Simulation summary

When rock salt GaN with Mg on 4.17% of the cation sites and Ti on 4.17% of the cation sites (stress-free, one quasi-random Ga44Mg2Ti2N48 cell) is calculated with r2SCAN (remark: the same calculation in r2SCAN+rVV10 missed its lab check), the energy relative to the wurtzite phase is 828.8 meV per formula unit.
We ran LAK on r2SCAN geometries on an O atom (bonded to 2 Ga and 1 Zn; 3.84 Å from the defect) at interstitial H (charge +1; as a hydroxyl; nearest metals Ga at 2.4 Å, In at 2.6 Å, In at 2.7 Å, In at 3.0 Å and Ga at 3.3 Å) in a-InGaZnO (In:Ga:Zn = 2:2:1) (remark: such values missed their lab check; a learned potential made the glass; includes a lasting rearrangement of the glass) and found that its quadrupole coupling C_Q of ¹⁷O is 5.11 MHz.
We ran r2SCAN on an In atom (bonded to 6 O; 2.74 Å from the defect) at an O vacancy holding two H (charge +2; as one H on metal and a hydroxyl; the missing O was bonded to 2 In and 2 Zn; nearest metals In at 2.0 Å, Zn at 2.1 Å, In at 2.7 Å, Zn at 3.3 Å and Zn at 3.4 Å) in amorphous InZnO_x (In/Zn = 2/1) (remark: such values missed their lab check, which had only other elements; a learned potential made the glass; the sign means little, as η is near 1) and found that its quadrupole coupling C_Q of ¹¹⁵In is -168 MHz and its field-gradient asymmetry η is 0.95.
We ran r2SCAN+rVV10 on polar Pca2₁ ZrO2 with cation-site Gd and anion-site F fractions of 3.12% and 1.56% respectively (stress-free, one quasi-random Zr31GdO63F cell) and found that its mean Bader charge of Gd is 2.22 e, its mean Bader charge of Zr is 2.69 e, its mean Bader charge of O is -1.35 e and its mean Bader charge of F is -0.82 e.
When the gas-phase dissociative electron attachment e⁻ + 1-C4F8 → CF2CFCF2CF2 + F⁻ (parent molecule: octafluoro-1-butene) is calculated with PBE0-D3(BJ)//ωB97X-D3(BJ) (remark: not checked against measurements), the thermochemical threshold energy at 0 K is 1.95 eV.
We ran harmonic transition-state theory on optB88-vdW//rev-vdW-DF2 on the surface dissociation step PF2* + * → PF* + F* on Ni/Si-terminated NiSi(111) (remark: the same calculation in rev-vdW-DF2 missed its lab check on barriers; the surface itself rearranges) and found that its log10 of the forward rate constant in s⁻¹ (200 °C) is 7.4, its log10 of the forward rate constant in s⁻¹ (300 °C) is 8.3, its log10 of the forward rate constant in s⁻¹ (400 °C) is 8.9 and its log10 of the backward rate constant in s⁻¹ (300 °C, per site at unit coverages) is -4.5.
We ran optB88-vdW//r2SCAN+rVV10 on tricarbonyl(trimethylenemethane)ruthenium adsorbed on a full inhibitor layer of trimethoxy(propyl)silane (bound by Si(nPr)(OMe)3 + H* → SiC5H13O2* + CH4O; 2.0 per nm²), less one molecule per cell, on non-crystalline TiO2 with 4.1 surface OH groups per square nanometer (1.46 nm² cell) (remark: not checked against measurements; one patch of a glass that a learned potential made) and found that its molecular adsorption energy (negative if bound) is -1.03 eV.
When the gas-phase electron-impact dissociative ionization e + MoOCl(NH2) → MoCl(NH2)⁺ + O + 2e is calculated with r2SCAN-D4//ωB97X-D3(BJ) (remark: not checked against measurements; a ground state's spin is unsure), the thermochemical threshold energy at 0 K is 14.21 eV.
We ran r2SCAN+rVV10 on a free-standing (111) slab of polar orthorhombic (Pca21) Hf0.5Zr0.5O2 with 8 cation layers (polar axis c, Hf and Zr in alternate planes, with 1 × (F⁻ added on the positive face and O replaced by F on the negative face) per 45 Å² cell) (remark: not checked against measurements) and found that its mean bond length of O bound to 4 cations (at the polarization's positive face) is 2.18 Å and its mean Bader charge of O bound to 4 cations (at the polarization's positive face) is -1.35 e.
We ran rev-vdW-DF2 on MoCl4 on Mo(110) with 10.7 preadsorbed H atoms per nm² (1.12 nm² cell) (remark: this method missed its lab check on clean surfaces; it may split as it lands) and found that its adsorption energy (negative if bound) is -4.44 eV.
When a Ga atom (bonded to 5 O at 1.90 to 2.07 Å) in a-InGaZnO (In:Ga:Zn = 1:3:2) (defect-free, quenched sample 1) is calculated with r2SCAN (remark: such values missed their lab check; a learned potential made the glass), the quadrupole coupling C_Q of ⁷¹Ga is 19.5 MHz and the field-gradient asymmetry η is 0.71.
When H2 adsorbed on H-terminated Co(0001) with one H atom in every fcc hollow (0.84 nm² cell, gas at 10 Pa) is calculated with transition-state theory on optB88-vdW//r2SCAN+rVV10 (remark: not checked against measurements), the log10 of the equilibrium fractional coverage by the intact molecule, ignoring reactions (250 °C) is -6.3.
When the reaction MoCl3* → MoCl2* + Cl* on Si-terminated Mo5Si3(110) is calculated with r2SCAN+rVV10//rev-vdW-DF2 (remark: the same calculation in rev-vdW-DF2 missed its lab check), the activation barrier from the adsorbed reactant is 0.63 eV.
We ran r2SCAN + Boltzmann transport with a constant mean free path on C36 NbZn2 (P63/mmc) (r2SCAN structure) (remark: not checked against measurements) and found that its transverse orbital magnetoresistance Δρ/ρ (averaged over three axes, with field times mean free path at 100 T nm) is 2.4 %, its transverse orbital magnetoresistance Δρ/ρ (averaged over three axes, with field times mean free path at 1000 T nm) is 66 %, its longitudinal orbital magnetoresistance Δρ/ρ (averaged over three axes, with field times mean free path at 100 T nm) is 0.56 % and its longitudinal orbital magnetoresistance Δρ/ρ (averaged over three axes, with field times mean free path at 1000 T nm) is 9.1 %.
When the reaction Si3H8(g) + H* → Si2H5* + SiH4(g) (exchange with a surface group; the molecule's Si atom gives one of its own H atoms to the leaving group, and takes the surface's) at a surface Ge atom next to Si on H-terminated Si(001)-(2×1) (2.36 nm² cell) is calculated with transition-state theory on RPBE//r2SCAN+rVV10 (remark: not checked against measurements), the log10 of the rate of crossing the barrier in s⁻¹ (from the gas at 1 Torr, per free site, 400 °C) is -14.3, the log10 of the rate of crossing the barrier in s⁻¹ (from the gas at 1 Torr, per free site, 600 °C) is -10.7, the log10 of the rate of crossing the barrier in s⁻¹ (from the gas at 1 Torr, per free site, 800 °C) is -8.3 and the log10 of the rate of crossing the barrier in s⁻¹ (from the gas at 1 Torr, per free site, 1000 °C) is -6.7.
When W at the coincidence interface of Rh(111) with β-Si3N4(0001) (substituting for Rh 0.9 Å from the interface plane, one solute atom per 1.56 nm², matched at 25:3 surface cells, rotated by 30°, Si3N4 strained by 2% and 2%) is calculated with r2SCAN (remark: not checked against measurements; an idealized interface, with no sites tried inside the Si3N4), the segregation energy from a substitutional site in bulk Rh (negative if bound) is -0.20 eV.
When an isolated He⁰–Fe⁰ atom pair (lowest electronic state found, head-on collision, by centre-of-mass energy) is calculated with scalar-relativistic ωB97M-V (remark: not checked against measurements), the distance of closest approach (at 1 eV) is 1.731 Å, the distance of closest approach (at 3 eV) is 1.298 Å, the distance of closest approach (at 10 eV) is 0.996 Å, the distance of closest approach (at 30 eV) is 0.767 Å, the distance of closest approach (at 100 eV) is 0.533 Å and the distance of closest approach (at 300 eV) is 0.3633 Å.
We ran scalar-relativistic LDA on an isolated pair of neutral Sn and Tl atoms (lowest electronic state found, relative to the separate atoms) (remark: not checked against measurements) and found that its interaction energy (0.9 Å apart) is 537.4 eV, its interaction energy (1 Å apart) is 342.0 eV and its interaction energy (1.1 Å apart) is 219.7 eV.
We ran PBE0-D3(BJ)/SMD//B3LYP-D4 on Ge–F bond cleavage in [GeF4–F]⁻ via acid hydrolysis with aqueous H3O⁺ (3 further explicit waters, etchant at 1 mol/L, associative path) (remark: this method missed its lab check) and found that its Gibbs energy of the reactant complex relative to the separated reactants (25 °C) is 22.8 kJ/mol, its Gibbs energy of the intermediate relative to the separated reactants (adduct, 25 °C) is 8.5 kJ/mol, its Gibbs energy of the second transition state relative to the separated reactants (Ge-F breaks and 2 H transfers, 25 °C) is 57.0 kJ/mol and its Gibbs energy of the product complex relative to the separated reactants (25 °C) is 20.4 kJ/mol.
We ran HISS on the H(i)-La(Hf) complex in monoclinic HfO2 (P21/c) (net spin 0 μB at charge 0 and 1 μB at charge -1) (remark: one charge is never the lowest (negative U); from an extrapolated curve; such values missed their lab check) and found that its relaxation energy (charge -1, from the geometry of charge 0) is 0.90 eV and its Huang Rhys factor (charge -1, from the geometry of charge 0) is 24.
We ran RPBE//r2SCAN+rVV10 on the reaction Zn* + en(g) → Zn(en)* (en = ethylenediamine) at a top Zn atom (originally bonded to 4 F and 1 O) on fluorine-passivated wurtzite ZnO(10-10) with 11.9 fluorine atoms per nm² (1.34 nm² cell) (remark: not checked against measurements; the surface is metastable, as it has a lower form) and found that its reaction energy of the ligand's uptake is -0.28 eV.
We ran LAK on parkerite-type Ni3Bi2Se2 (r2SCAN structure, axes c < b < a) and found that its product ρλ of resistivity and mean free path (constant mean free path, from the conductivity's mean over directions) is 22.7 ×10⁻¹⁶ Ω m².
When the SbCl3 + O channel of gas-phase SbOCl3 dissociation is calculated with PBE0-D3(BJ)//ωB97X-D3(BJ) (remark: not checked against measurements), the bond dissociation energy at 0 K is 2.16 eV.
When gaseous Zr(OH) (name: hydroxozirconium) is calculated with r2SCAN-D4//ωB97X-D3(BJ), the electronic energy of the quartet relative to the doublet is 0.02 eV.
When the reaction Ni(Me-amd)* + O* → Ni* + CH3NC(CH3)(O)NCH3* on Ni(111) (Me-amd: N,N'-dimethylacetamidinate) is calculated with optB88-vdW//rev-vdW-DF2 (remark: the same calculation in rev-vdW-DF2 missed its lab check), the activation barrier from the separately adsorbed reactants is 2.03 eV.
We ran r2SCAN on an N vacancy near the interface of Si3N4 on Si(001) (0.1 Å into the Si from interface 1, total charge +2, reaction: H in the N vacancy → the vacancy + H on a nearby anion) (remark: one path at one site in one model; the products have a lower arrangement; only H's modes are counted; not checked against measurements) and found that its zero-point correction to the forward barrier (with hydrogen) is -0.080 eV, its zero-point correction to the forward barrier (with deuterium) is -0.056 eV, its zero-point correction to the reverse barrier (with hydrogen) is -0.186 eV, its zero-point correction to the reverse barrier (with deuterium) is -0.131 eV, its zero-point correction to the reaction energy (with hydrogen) is 0.106 eV and its zero-point correction to the reaction energy (with deuterium) is 0.075 eV.
When Si3N4 (P63/m) (β-Si3N4-type structure, in tension along [10-11], other stresses relaxed) is calculated with RPBE, the true tensile stress (at 15% tensile strain) is 43.6 GPa, the true tensile stress (at 17.5% tensile strain) is 48.9 GPa, the true tensile stress (at 20% tensile strain) is 53.0 GPa, the true tensile stress (at 22.5% tensile strain) is 55.0 GPa and the true tensile stress (at 25% tensile strain) is 54.5 GPa.
We ran PBEsol on MgO (Fm-3m) (in tension along [110], other stresses relaxed) (remark: not checked against measurements; in r2SCAN an instability sets in before the peak) and found that its engineering tensile strain at the peak stress is 27.5 %.
We ran rev-vdW-DF2 on the transition state for diffusion of O into the Si-terminated NiSi2(111) surface (the most weakly bound atom of an adsorbed layer of 5.9 O atoms/nm² (3 per cell), with the others left on the surface, between its most stable site on the surface and that up to 2.58 Å deep) (remark: the layer reconstructs the surface, and other reconstructions may be lower; rough, as the saddle is mainly a motion of other atoms; the saddle leads to a state with a displaced host atom) and found that its vibrational frequency of O in the fixed host (lower of two modes across the path) is 281 cm⁻¹ and its vibrational frequency of O in the fixed host (higher of two modes across the path) is 508 cm⁻¹.
When a Ga atom (bonded to 6 O; to 5 O without the defect; 3.21 Å from the defect) at interstitial H (charge -1; as a hydroxyl; nearest metals Ga at 2.2 Å, Ga at 2.7 Å, Ga at 3.0 Å, Ga at 3.2 Å and Ga at 3.3 Å) in non-crystalline Ga2O3 is calculated with LAK on r2SCAN geometries (remark: such values missed their lab check; a learned potential made the glass; metals trap two of the electrons, and in HSE06 such forms are almost never as stable as charge +1; includes a lasting rearrangement of the glass), the quadrupole coupling C_Q of ⁷¹Ga is -9.5 MHz.
When a shorted capacitor of tetragonal (P4mm) BaTiO3 (001) between Co-ended CoAl(001) electrodes (16 cation planes thick, ending in TiO2 below and BaO above, CsCl-type CoAl strained to fit the film, abrupt single-domain model, polarized away from the top interface, planes counted from the interface that the polarization points away from) is calculated with r2SCAN+rVV10 (remark: not checked against measurements), the mean cation Bader charge in cation plane 1 is 1.43 e, the mean cation Bader charge in cation plane 2 is 2.28 e, the mean cation Bader charge in cation plane 3 is 1.56 e, the mean cation Bader charge in cation plane 4 is 2.30 e, the mean cation Bader charge in cation plane 5 is 1.56 e and the mean cation Bader charge in cation plane 6 is 2.30 e.
When MoCl5* dissociation into MoCl4* and Cl* on the Si-terminated (112) surface of tetragonal MoSi2 with 19.4 preadsorbed Mo atoms per nm² (1.24 nm² cell) is calculated with harmonic transition-state theory on r2SCAN+rVV10//rev-vdW-DF2 (remark: the same calculation in rev-vdW-DF2 missed its lab check on clean surfaces' barriers; the saddle has no imaginary mode on a rigid slab; may be too fast, as any rise to the separated fragments isn't counted; further bonds break past the saddle), the log10 of the reaction probability per collision from the gas (300 °C) is 0.0.